Computed values

wurtzite-type Zn0.67Mg0.33O(0001) capacitor with Si-terminated CoSi2(111) electrodes at zero bias, 8 cation planes thick, ordered alloy with zigzag chains of the rarer cation, fluorite-type CoSi2 strained to fit the film, single domain, planes counted from the interface that the polarization points away from
functional: r²SCAN+rVV10
remark: not checked against measurements; an electrode reconstructed; an interface reacted
local cation–anion polar displacement normal to the interface at cation plane 1: 0.67 Å
local cation–anion polar displacement normal to the interface at cation plane 2: 0.62 Å
local cation–anion polar displacement normal to the interface at cation plane 3: 0.62 Å
local cation–anion polar displacement normal to the interface at cation plane 4: 0.62 Å
local cation–anion polar displacement normal to the interface at cation plane 5: 0.62 Å
local cation–anion polar displacement normal to the interface at cation plane 6: 0.61 Å